DFT results

Task: estimate the r2SCAN result for Au<sub>5</sub>AgMg<sub>4</sub> (space group P4/mmm, no. 123).
Answer: average Bader volume per Mg atom 5.6 Å^3, average Bader volume per Ag atom 16.5 Å^3 and average Bader volume per Au atom 27.1 Å^3

Task: estimate the r2SCAN result for ZrTi2Ni4P4 (space group Pm).
Answer: absorption cross section per particle volume (C<sub>abs</sub>/V) for a small sphere immersed in water, 400 to 700 nm 13 μm²/μm³ and absorption cross section per particle volume (C<sub>abs</sub>/V) for a small sphere immersed in water, 700 to 1350 nm 4.2 μm²/μm³

Q: What does r2SCAN give for iridium-193 Mössbauer spectra of IrZrGe<sub>2</sub> (space group Immm, no. 71)?
A: The iridium isomer shift referenced to metallic iridium is 0.17 mm/s.

Q: What does r2SCAN give for ruthenium-99 Mössbauer spectra of In<sub>4</sub>Rh<sub>3</sub>Ru (space group P4/mmm, no. 123)?
A: The ruthenium isomer shift referenced to metallic ruthenium is -0.80 mm/s, the Ru Mössbauer quadrupole coupling constant e²qQ is 0.23 mm/s, the electric field gradient (EFG) V<sub>zz</sub> at ruthenium nuclei is 2.97 ×10²¹ V/m² and the asymmetry parameter of the electric field gradient at Ru is 0.00.

Q: What does r2SCAN+U give for VO<sub>2</sub> (space group Pnma, no. 62)?
A: The average Bader volume per V atom is 7.0 Å^3 and the average Bader volume per O atom is 12.9 Å^3.

Task: estimate the r2SCAN result for Ga<sub>2</sub>CuRh<sub>4</sub>Sc (space group P4/mmm, no. 123).
Answer: spectral position of the reflectivity minimum 630 nm and reflectivity at the dip 49 %

Task: estimate the r2SCAN result for RhYP (space group P2<sub>1</sub>3, no. 198).
Answer: modulus of elasticity in shear 42.4 GPa, E-modulus 115 GPa, Poisson's ratio 0.36, density 6.50 g cm⁻³, bulk modulus −V(∂P/∂V) 133 GPa and universal anisotropy index A^U 0.48

Q: What does r2SCAN give for RuO<sub>3</sub> (space group P6<sub>3</sub>22, no. 182)?
A: The electric field gradient (EFG) V<sub>zz</sub> at ruthenium nuclei is 0.58 ×10²¹ V/m², the asymmetry parameter of the electric field gradient at Ru is 0.00, the size of the Ru NMR quadrupolar coupling C<sub>Q</sub> is 6.43 MHz, the max. NQR freq. (Ru) is 1.93 MHz, the electric field gradient (EFG) V<sub>zz</sub> at oxygen nuclei is 4.30 ×10²¹ V/m² and the asymmetry parameter of the electric field gradient at O is 0.06.